DFT results

Compound & Symmetry & System & Functional & Result \\
\hline
Ti$_2$Ge$_5$C$_7$ & R3m & ε$_{biax}$ = +2.4% in the (0001) plane & GGA-PBEsol & static dielectric constant 16.6 \\
Cu$_2$CdSnS$_2$Te$_2$ & Fmm2 & at p = 0.5 GPa & v2-sregTM & density of states within about 0.2 eV of the Fermi level 0.044 states/eV per atom \\